{"formula": "monoclinic Ca2O8Ti3", "sg": "No. 12", "xc": "DFT (r2SCAN)", "calculated band gap [eV]": 3.23}
{"formula": "rhombohedral HgN2Sn (11-20)", "sg": "No. 160", "case": "t_film = 3.6 Å", "xc": "DFT (PBEsol)", "calculated band gap [eV]": 0.81}